Compound, Space group, System, Functional, Remark, Result
Cr adatom on a freestanding 2H-WS2 monolayer, -, -, HSE, a hybrid suits the metal reservoir poorly; not checked against measurements, neutral defect formation energy referenced to bcc Cr 2.33 eV
monoclinic HfO2, P21/c, "Mg on Hf's site next to interstitial Cu, in its lowest form at each charge", HSE, not checked against measurements, "lowest eigenvalue of the elastic dipole tensor in charge state +1, with the Fermi level at the VBM (positive for lattice expansion) 1.0 eV; middle of the three eigenvalues of the elastic dipole P, charge state q = +1, Fermi level pinned at the VBM, P > 0 for expansion 4.0 eV; most positive principal value of the elastic dipole tensor for charge state +1, Fermi level pinned at the VBM (positive for an expansive defect) 9.3 eV"
the gas-phase dissociative ionization e⁻ + SeCl(OiPr) → SeCl⁺ + OiPr + 2 e⁻, -, -, PBE0-D3(BJ)//ωB97X-D3(BJ), not checked against measurements, reaction threshold energy from thermochemistry at 0 K 11.58 eV
low-density amorphous InGaZnO4 (5.53 g/cm³), -, "In atom (bonded to 5 O; to 6 O without the defect; 3.39 Å from the defect) at interstitial H (charge -1; as a hydroxyl; nearest metals Ga at 2.3 Å, Ga at 2.4 Å, Ga at 3.0 Å, Ga at 3.0 Å and Ga at 3.1 Å)", r²SCAN, "not checked against measurements; a learned potential made the glass; metals trap two of the electrons, and in HSE06 such forms are almost never as stable as charge +1; includes a lasting rearrangement of the glass; without the cell's charged background, about 0.2 eV higher per unit of positive charge; with the core hole its sign may differ", initial-state In 1s core-level binding energy shift relative to the In average in the defect-free film 0.10 eV; change in the atom's initial-state In 1s binding energy on introducing the defect 0.15 eV
clean α-Al2O3(0001) slab, -, "C atom (bonded to 3 H and C; one of 8 alike) of intact adsorbed Ti(OiPr)4, coverage 0.73 per nm²", PBEsol ΔSCF on r2SCAN+rVV10 geometries, "its lab check passed, but had no case like this", "C 1s core ionization energy (relative to the vacuum level of the surface with no adsorbate, calibrated using one experimental peak) 289.92 eV"
HF on free-standing monolayer MoS2 with 1/16 of the top-layer S atoms removed, -, "coverage 0.72 per nm², intact", RPBE-D3//r2SCAN+rVV10, not checked against measurements, "adsorption energy, defined as E(adsorbate/surface) − E(surface) − E(free adsorbate) -0.24 eV"
gaseous CHI2, -, name: diiodomethyl radical, r2SCAN-D4//ωB97X-D3(BJ), -, adiabatic ionisation potential (AIP) 7.80 eV
"oxygen interstitial defect in a-In-Ga-O, In/Ga = 3/1", -, "at a site where it rests at charge 0 as a peroxide ion, with O bonded to Ga at 1.90 Å, In at 2.24 Å, In at 2.45 Å, and O bonded to In at 2.18 Å, In at 2.28 Å, Fermi level at the conduction band minimum, against ½O2", r²SCAN, "a learned potential made the glass; not checked against measurements, and a related check on crystals missed; a single hole may be bound too weakly; one site in one model", "defect formation energy, q = -1 0.67 eV"